Q: What does r2SCAN-L give for Ag3KO6Rb2 (P2/m, No. 10)?
A: The energy of mixing ΔE_mix (reference states: RbAgO2 and KAgO2, both in space group Pmmm) is 2.292 meV per atom.